Simulation summary

[vdW-DF-cx] Ruddlesden–Popper Cs₂SnI₂Cl₂: crystal density = 4.05 g/cm^3, signed distance to the hull of all other phases (positive above) = -7 meV/atom
[r²SCAN] La4NiC (Cmcm): crystal density = 6.24 g/cm^3, signed distance to the hull of all other phases (positive above) = 104 meV/atom, energy of cohesion = 4.78 eV atom⁻¹, DOS(EF) = 0.96 per eV per atom
[PBE] HfRe2 (P63/mmc): crystal density = 17.58 g/cm^3, signed distance to the hull of all other phases (positive above) = -115 meV/atom, energy of cohesion = 7.75 eV atom⁻¹, DOS(EF) = 0.76 per eV per atom
[r²SCAN] Zr₃Mo₇S₁₈ (Cm): crystal density = 4.73 g/cm^3, signed distance to the hull of all other phases (positive above) = 52 meV/atom, energy of cohesion = 5.07 eV atom⁻¹
[r²SCAN] CsBr₂F (P6̄m2): crystal density = 3.20 g/cm^3, signed distance to the hull of all other phases (positive above) = 31 meV/atom
[r²SCAN] Li₅O₂(OH) (Cm): crystal density = 1.90 g/cm^3, energy of cohesion = 3.92 eV atom⁻¹
[PBE] BaPt (P6̄m2): crystal density = 8.35 g/cm^3, signed distance to the hull of all other phases (positive above) = 213 meV/atom, energy of cohesion = 4.30 eV atom⁻¹
[r2SCAN+rVV10] BaAuBi (P4/nmm): crystal density = 9.23 g/cm^3, energy of cohesion = 3.62 eV atom⁻¹, DOS(EF) = 0.23 per eV per atom
[r²SCAN] Ni4CdB4 (Immm): crystal density = 7.77 g/cm^3, energy of cohesion = 5.13 eV atom⁻¹, DOS(EF) = 0.271 per eV per atom
[PBE] B2 ScIr (Pm3̄m): crystal density = 11.70 g/cm^3, signed distance to the hull of all other phases (positive above) = -223 meV/atom, energy of cohesion = 6.75 eV atom⁻¹, DOS(EF) = 0.23 per eV per atom
[r2SCAN+rVV10] LaRhGe (Pmmn): crystal density = 8.06 g/cm^3, signed distance to the hull of all other phases (positive above) = 42 meV/atom, energy of cohesion = 5.65 eV atom⁻¹, DOS(EF) = 0.63 per eV per atom
[r²SCAN] Ir₂Ga₃ (P3̄m1): crystal density = 12.53 g/cm^3, signed distance to the hull of all other phases (positive above) = 86 meV/atom, energy of cohesion = 4.97 eV atom⁻¹, DOS(EF) = 0.55 per eV per atom
[PBE] SrAlBS₄ (P4/nbm): crystal density = 2.78 g/cm^3, signed distance to the hull of all other phases (positive above) = 96 meV/atom, energy of cohesion = 4.48 eV atom⁻¹
[optB86b-vdW] lithium oxide chloride (Pm3̄m): crystal density = 2.08 g/cm^3, signed distance to the hull of all other phases (positive above) = 17 meV/atom
[r²SCAN] CsNa2BaH5 (C2): crystal density = 2.90 g/cm^3, signed distance to the hull of all other phases (positive above) = 30 meV/atom, energy of cohesion = 2.21 eV atom⁻¹
[r²SCAN] NaGe2N3 (Cc): crystal density = 4.82 g/cm^3, signed distance to the hull of all other phases (positive above) = 122 meV/atom, energy of cohesion = 4.09 eV atom⁻¹
[r²SCAN] Nb3NiSi3 (C2/m): crystal density = 6.89 g/cm^3, signed distance to the hull of all other phases (positive above) = 42 meV/atom, energy of cohesion = 6.11 eV atom⁻¹, DOS(EF) = 0.49 per eV per atom
[PBE] NaScPd₂ (Fm3̄m): crystal density = 6.50 g/cm^3, signed distance to the hull of all other phases (positive above) = 184 meV/atom, energy of cohesion = 3.63 eV atom⁻¹, DOS(EF) = 0.49 per eV per atom
[r²SCAN] BaSc₄Au₄ (P4/nmm): crystal density = 8.90 g/cm^3, signed distance to the hull of all other phases (positive above) = 44 meV/atom, energy of cohesion = 4.29 eV atom⁻¹, DOS(EF) = 0.81 per eV per atom
[r²SCAN] DyNi₂B₂ (C2/c): crystal density = 8.38 g/cm^3, signed distance to the hull of all other phases (positive above) = -30 meV/atom, DOS(EF) = 0.45 per eV per atom
[r²SCAN] Ag₂ZnBr₄ (I4̄): crystal density = 4.84 g/cm^3, energy of cohesion = 2.48 eV atom⁻¹
[r2SCAN+rVV10] Mo₄ZnB₄ (P4̄m2): crystal density = 8.52 g/cm^3, signed distance to the hull of all other phases (positive above) = 25 meV/atom, energy of cohesion = 6.11 eV atom⁻¹, DOS(EF) = 0.30 per eV per atom
[r2SCAN+rVV10] BaCu (R-3m): crystal density = 4.79 g/cm^3, signed distance to the hull of all other phases (positive above) = -15 meV/atom, energy of cohesion = 3.19 eV atom⁻¹, DOS(EF) = 0.49 per eV per atom
[r²SCAN] PtGaAl (F4̄3m): crystal density = 9.37 g/cm^3, signed distance to the hull of all other phases (positive above) = 7 meV/atom, energy of cohesion = 4.84 eV atom⁻¹, DOS(EF) = 0.36 per eV per atom
[r2SCAN+U] potassium manganate(V) (I4̄2m): crystal density = 2.68 g/cm^3, signed distance to the hull of all other phases (positive above) = 67 meV/atom [lab value: K3MnO4 (phase not stated): density 2.78 g/cm³]
[r²SCAN] Mg₃AlP₃ (P2₁/c): crystal density = 2.12 g/cm^3, signed distance to the hull of all other phases (positive above) = 32 meV/atom, energy of cohesion = 3.47 eV atom⁻¹
[r²SCAN] Dy₂GeMoO₈ (I4̄m2): crystal density = 6.29 g/cm^3
[r²SCAN] Th₂N₂SeBr (Cmce): crystal density = 8.58 g/cm^3, signed distance to the hull of all other phases (positive above) = 44 meV/atom, energy of cohesion = 6.25 eV atom⁻¹
[r²SCAN] CaRh₃B₂ (P6/mmm): crystal density = 7.88 g/cm^3, signed distance to the hull of all other phases (positive above) = -9 meV/atom, energy of cohesion = 5.80 eV atom⁻¹, DOS(EF) = 0.18 per eV per atom
[LDA] Rb₆Na₂Nb₂O₉ (P1̄): crystal density = 4.19 g/cm^3
[r²SCAN] SrAlH4I (P-1): crystal density = 2.83 g/cm^3, signed distance to the hull of all other phases (positive above) = 35 meV/atom, energy of cohesion = 2.89 eV atom⁻¹
[r²SCAN] RbSmO₂ (R3̄m): crystal density = 6.10 g/cm^3, signed distance to the hull of all other phases (positive above) = -111 meV/atom